Crystal  Symmetry  Method  Remark  Formation energy [eV per atom]
HfAgZn2  F-43m, #216  PET-OMat-S (machine-learned potential)  -  -0.08
Na2PbGeTe3Se  Cm, #8  PBEsol  -  -0.50
La2InSn  P4/mmm, #123  PBEsol  -  -0.65
K2CdCl4  C2/m, #12  PET-OMAD-S (machine-learned potential)  -  -1.62
Al3B2NAs4  R3m, #160  r2SCAN  -  -0.27
Li6AsP  P-6m2, #187  PBEsol  -  -0.71
RbLiCu2Br4  I222, #23  vdW-DF-C09  -  -1.19
Sr2CaGaN3  P4/mmm, #123  SevenNet-l3i5 (machine-learned potential)  -  -0.62
In2Ga2As3Sb  Amm2, #38  r2SCAN+SOC  -  -0.33
K2BaMo2O8  R-3m, #166  r2SCAN+D3(BJ)-ATM  doubtful: it includes the strain energy of another functional's geometry  -2.52
Li2CdSiSe2Te2  C2  PBEsol  -  -0.64
Hf3CN2  P-62m, #189  r2SCAN+D3(BJ)-ATM  -  -1.15
Fr2Ag3I2Br3  C2/m, #12  GAM  doubtful: it includes the strain energy of another functional's geometry  -0.94
Cu6InSn  Fm-3m, #225  rev-vdW-DF2  doubtful: it includes the strain energy of another functional's geometry  0.11
Zr3AgZn2  P4mm, #99  r2SCAN+D3(BJ)-ATM+SOC  -  -0.17
TaNb3As4  C2  mBEEF  doubtful: it includes the strain energy of another functional's geometry  -0.69
Sb4SeTe5  R-3m, #166  rVV10  -  -0.15
LiNaAlGaS4  I-4, #82  optB86b-vdW  -  -1.23
Ga4AlAs2P3  Imm2  PBEsol  -  -0.39
SrNi2Si  R-3m, #166  PET-OMat-S (machine-learned potential)  -  -0.49
In3Ga3Sb2P4  Cm, #8  LDA  doubtful: it includes the strain energy of another functional's geometry  -0.17
Cu2HgBr3I  P1, #1  r2SCAN  -  -0.51
NaBeAs  P63/mmc, #194  BEEF-vdW  -  -0.38
Mo4InGeC2  P-6m2, #187  r2SCAN  -  -0.08
MgZr2Ta  Cmmm  r2SCAN  -  0.07
Zn2Hg3STe4  Cm, #8  r2SCAN+D3(BJ)-ATM  -  -0.35
BaMg4Ge2Si  P4/mmm, #123  SG4  doubtful: it includes the strain energy of another functional's geometry  -0.38
Ga3SiCN3  Pm  r2SCAN+D4  doubtful: it includes the strain energy of another functional's geometry  -0.68
Ba4SbI2Cl3  Cm, #8  HSE06  -  -2.17
KPtO6I  P312, #149  rev-vdW-DF2  doubtful: it includes the strain energy of another functional's geometry  -0.88
KGeF3  P21/m, #11  LDA  doubtful: it includes the strain energy of another functional's geometry  -2.64
Zr5Ta  P-62m, #189  LDA  -  0.09